PET-OMat-S (machine-learned potential) gives NaBaCaAgBr6 (R3) a shear modulus (Hill average) of 5.78 GPa, a Young's modulus (Hill average) of 15.82 GPa, an elastic constant C11 of 28.44 GPa, an elastic constant C12 of 17.20 GPa, an elastic constant C13 of 15.76 GPa and an elastic constant C33 of 26.04 GPa.
DFT (PBEsol) gives Li2LuAlO4 (I-42m, tetragonal) a shear modulus (Hill average) of 35.01 GPa, a Young's modulus (Hill average) of 94.49 GPa, an elastic constant C11 of 314.1 GPa, an elastic constant C12 of 85.60 GPa and an elastic constant C13 of 76.64 GPa.
DFT (PBEsol) gives K2SrOsO6 (Fm-3m, cubic) a shear modulus (Hill average) of 32.65 GPa, a Young's modulus (Hill average) of 86.31 GPa, an elastic constant C11 of 184.6 GPa, an elastic constant C12 of 28.63 GPa and an elastic constant C44 of 16.56 GPa.
Experimentally, GaAs (F-43m) has a Young's modulus of 116 GPa. Experimentally, GaAs (phase not stated) has a shear modulus of 46.6 GPa (isotropic average). r2SCAN meta-GGA gives wurtzite gallium arsenide a shear modulus (Hill average) of 46.81 GPa, a Young's modulus (Hill average) of 115.4 GPa, an elastic constant C11 of 140.1 GPa, an elastic constant C12 of 45.17 GPa and an elastic constant C13 of 27.88 GPa.
PET-MAD-S 1.6 (machine-learned potential) gives Sc4GaAl3N8 (R3m, rhombohedral) a shear modulus (Hill average) of 163.8 GPa, a Young's modulus (Hill average) of 397.3 GPa, an elastic constant C11 of 467.8 GPa, an elastic constant C12 of 133.6 GPa, an elastic constant C13 of 85.86 GPa and an elastic constant C33 of 530.3 GPa.
PET-MAD-S 1.6 (machine-learned potential) gives In5AlN4As2 (P3m1, trigonal) a shear modulus (Hill average) of 39.51 GPa, a Young's modulus (Hill average) of 104.8 GPa, an elastic constant C11 of 153.8 GPa, an elastic constant C12 of 72.21 GPa, an elastic constant C13 of 67.45 GPa and an elastic constant C33 of 181.7 GPa.
DFT (PBEsol) gives Mg3PCl3 (Pm) a shear modulus (Hill average) of 7.41 GPa, a Young's modulus (Hill average) of 19.46 GPa, a Poisson's ratio (Hill average) of 0.313, a longitudinal speed of sound in a polycrystal of 3.852 km/s and a transverse speed of sound in a polycrystal of 2.009 km/s.
MACE-MPA-0 (machine-learned potential) predicts that CaBiPO6 (P312, trigonal) has a shear modulus (Hill average) of 50.50 GPa, a Young's modulus (Hill average) of 130.6 GPa, an elastic constant C11 of 248.0 GPa, an elastic constant C12 of 124.3 GPa, an elastic constant C13 of 51.02 GPa and an elastic constant C33 of 111.5 GPa.
SevenNet-0+D3(BJ) (machine-learned potential) gives Sr4SbTe2Cl (I4/mmm, tetragonal) a shear modulus (Hill average) of 13.75 GPa, a Young's modulus (Hill average) of 36.31 GPa, an elastic constant C11 of 78.68 GPa, an elastic constant C12 of 18.19 GPa, an elastic constant C13 of 15.74 GPa and an elastic constant C33 of 52.19 GPa.
PET-MAD-S 1.6 (machine-learned potential) gives La2ZnAl3 (R-3m) a shear modulus (Hill average) of 30.83 GPa, a Young's modulus (Hill average) of 78.29 GPa, an elastic constant C11 of 94.57 GPa, an elastic constant C12 of 32.91 GPa, an elastic constant C13 of 40.22 GPa and an elastic constant C33 of 94.59 GPa.
PET-OMat-S (machine-learned potential) gives Sc2AlP (Cmcm, orthorhombic) a shear modulus (Hill average) of 46.15 GPa, a Young's modulus (Hill average) of 116.1 GPa, a Poisson's ratio (Hill average) of 0.258, a longitudinal speed of sound in a polycrystal of 6.787 km/s, a transverse speed of sound in a polycrystal of 3.877 km/s and an elastic Debye temperature of 472.6 K.
SevenNet-l3i5 (machine-learned potential) gives BaAgN2 (P4/mmm, tetragonal) a shear modulus (Hill average) of 23.44 GPa, a Young's modulus (Hill average) of 62.65 GPa, an elastic constant C11 of 91.49 GPa, an elastic constant C12 of 76.20 GPa, an elastic constant C13 of 36.89 GPa and an elastic constant C33 of 97.35 GPa.
PET-OMat-S (machine-learned potential) predicts that RuW2AlN4 (P3m1, trigonal) has a shear modulus (Hill average) of 57.12 GPa, a Young's modulus (Hill average) of 158.2 GPa, an elastic constant C11 of 265.6 GPa, an elastic constant C12 of 159.5 GPa, an elastic constant C13 of 235.3 GPa and an elastic constant C33 of 454.0 GPa.
r2SCAN meta-GGA gives CsInSe (Cmcm) a shear modulus (Hill average) of 6.71 GPa, a Young's modulus (Hill average) of 18.25 GPa, a Poisson's ratio (Hill average) of 0.359, a longitudinal speed of sound in a polycrystal of 2.491 km/s, a transverse speed of sound in a polycrystal of 1.167 km/s and an elastic Debye temperature of 117.7 K.
MACE-MPA-0 (machine-learned potential) predicts that TiAuAl (Immm) has a shear modulus (Hill average) of 47.54 GPa, a Young's modulus (Hill average) of 125.3 GPa, an energy relative to the F-43m structure of -109.9 meV/atom, a Poisson's ratio (Hill average) of 0.317, a longitudinal speed of sound in a polycrystal of 4.413 km/s and a transverse speed of sound in a polycrystal of 2.282 km/s.
PET-OMat-S (machine-learned potential) gives Ti2Si3C5 (Imm2, orthorhombic) a shear modulus (Hill average) of 87.63 GPa, a Young's modulus (Hill average) of 226.1 GPa, a Poisson's ratio (Hill average) of 0.290, a longitudinal speed of sound in a polycrystal of 9.274 km/s, a transverse speed of sound in a polycrystal of 5.042 km/s and an elastic Debye temperature of 740.6 K.